Simulation summary

Sc2NbAlC2 (No. 194) (temperature: 1600) was studied in PET-MAD corrected by r2SCAN, by heating in classical dynamics, where its temperature of the first symmetry change of the time-averaged structure in molecular dynamics with a DFT-corrected potential equals 450 K.